Calculated properties

With r2SCAN, we obtain for ZnGaAl in Amm2 a heat of formation of 0.1 eV atom⁻¹.
Calculations on Pd3Pt4 in Immm with r2SCAN yield a saturation magnetization of 0.29 T and a DOS spin polarization at EF of -31 %.
Calculations on K3Ce2DySe6 in C2/m with r2SCAN+rVV10 yield a total magnetization excluding the 4f moments of dysprosium of 0.00 μB per formula unit.
With r2SCAN shifted to the HSE06 gap with spin–orbit coupling, we obtain for C6H18I4N2Pb in P21/c a computed absorption onset relative to the band gap of 0.00 eV, a direct absorption onset at α = 10 μm⁻¹ of 2.82 eV, a direct absorption coefficient at 589 nm of 1.8 per μm and an ideal solar conversion efficiency of a 0.5 micron thick PV cell without phonon-assisted absorption of 20.7 %.
Calculations on CsTlAl2Cl8 in R-3 with r2SCAN shifted to the HSE06 gap with spin–orbit coupling yield a refractive index n (λ → ∞) of 1.69, an electronic contribution to the dielectric constant of 2.86, a n(589 nm) of 1.72, a double refraction at long wavelengths of 0.004, a 589 nm birefringence of 0.004 and a V-number of 38.
With r2SCAN, we obtain for Sc3Ni8Sn in R3m a volume-normalised absorption cross-section of a small spherical particle in water over 400–700 nm of 15 μm²/μm³ and a volume-normalised absorption cross-section of a small spherical particle in water over 700–1350 nm of 4.0 μm²/μm³.
With r2SCAN+rVV10, we obtain for Sr2CaPd3Bi4 in P-4m2 a stiffness coefficient c11 of 77.0 GPa, a stiffness coefficient c12 of 45.3 GPa, a stiffness coefficient c13 of 53.6 GPa, a stiffness coefficient c33 of 89.3 GPa, a stiffness coefficient c44 of 16.8 GPa and a stiffness coefficient c66 of 23.7 GPa.
Calculations on YPtIn6 in P4/mmm with r2SCAN yield an imaginary part of the interband dielectric function at 0.5 eV of 84, an imaginary part of the interband dielectric function at 0.75 eV of 70, an imaginary part of the interband dielectric function at 1 eV of 44, an imaginary part of the interband dielectric function at 1.25 eV of 32, an imaginary part of the interband dielectric function at 1.5 eV of 32 and an imaginary part of the interband dielectric function at 2 eV of 31.
Calculations on YCoAl5 in P4/mmm with r2SCAN (remark: metallic, and in good metals electrons carry most of the heat) yield an electronic heat conductivity λe at 300 K by the Wiedemann–Franz–Lorenz law of 73 W/m-K, a ratio of bulk to shear moduli (K/G) of 1.27, a vl of 7.22 km s⁻¹, a S-wave velocity VS of 4.48 km s⁻¹, an average elastic wave velocity vm of 4.94 km s⁻¹, a ΘD of 571 K and a κ_min of 1.4 W/m-K.
With r2SCAN, we obtain for Zr2Fe12P7 in P-6 a 450 nm reflectance of 50 %, a 550 nm reflectance of 51 %, a 633 nm reflectance of 53 % and a 650 nm reflectance of 53 %.
Calculations on LaCuOSe in P4/nmm with r2SCAN shifted to the HSE06 gap yield a computed absorption onset relative to the band gap of 0.13 eV, a direct absorption onset at α = 10 μm⁻¹ of 3.35 eV, a direct absorption coefficient at 589 nm of 0.00 per μm and an ideal solar conversion efficiency of a 0.5 micron thick PV cell without phonon-assisted absorption of 6.5 %.
With r2SCAN, we obtain for Y2TaPd9 in P4/mmm a DOS at the Fermi level (SOC included) of 0.13 per eV per atom.